formula  case  functional  remark  result
reaction RhBr(CO)2(g) → Rh(CO)2(g) + Br(g)  -  B2GP-PLYP-D3(BJ)//ωB97X-D3(BJ)  not checked against measurements  energy required to break the bond at T = 0 K 3.18 eV
InGaZnO4 in a low-density amorphous state at 5.53 g/cm³  O atom (neighbours Ga at 1.86 Å (which has 4 O), Zn at 1.94 Å (4 O), Zn at 2.06 Å (4 O), Zn at 2.09 Å (5 O); 2.32 Å from the defect) at an O vacancy (charge +2; the missing O was bonded to 1 In and 3 Zn; nearest metals Zn at 2.1 Å, In at 2.2 Å, Zn at 2.7 Å, Zn at 2.8 Å and Ga at 3.3 Å), spectral broadening 1 eV, measured ZnO peak used as the energy calibration standard  r2SCAN with half a core hole  not checked against measurements; a learned potential made the glass  O K-edge absorption intensity at the top of peak 1 of 3 (as a cross section) 1.12 Mb; O K-edge XAS peak cross-section (peak 2 of 3) 0.94 Mb; peak absorption cross section σ_peak at the oxygen K edge (3rd peak out of 3) 0.66 Mb